HfFe8Se15 [P1, no. 1], (100) surface
functional: DFT (r2SCAN)
remark: perhaps lowered by a distortion
surface energy per unit area: 0.25 J/m^2

Ca3GeSi2O9 [P-1, no. 2], (001) surface
functional: DFT (r2SCAN)
surface energy per unit area: 0.77 J/m^2

Sc2Si2O7 [P21/c], (10-1) surface
functional: DFT (r2SCAN)
surface energy per unit area: 1.17 J/m^2

TaRhSr2O6 [I4/m, no. 87], (001) surface
functional: DFT (r2SCAN)
surface energy per unit area: 1.42 J/m^2

Sn3AgSr3 [C2/m, no. 12], (10-1) surface
functional: DFT (r2SCAN)
surface energy per unit area: 0.63 J/m^2

Nb4Re [R-3m], (01-18) surface
functional: DFT (r2SCAN)
surface energy per unit area: 2.69 J/m^2

In2GeSe4 [C2/m, no. 12], (40-1) surface
functional: r2SCAN+rVV10
surface energy per unit area: 0.36 J/m^2

Ag8Y [I4/mmm, no. 139], (110) surface
functional: DFT (r2SCAN)
surface energy per unit area: 0.94 J/m^2

AgGa2PSe2 [I-4m2], (001) surface
functional: r2SCAN+rVV10
surface energy per unit area: 0.51 J/m^2

B11 CuTi, (110) surface
functional: DFT (r2SCAN)
surface energy per unit area: 2.01 J/m^2

AlMg11Ca [C2/m, no. 12], (021) surface
functional: DFT (r2SCAN)
surface energy per unit area: 0.71 J/m^2

K2TeBr2Cl4 [P2_1/c, no. 14], (101) surface
functional: r2SCAN+rVV10
surface energy per unit area: 0.14 J/m^2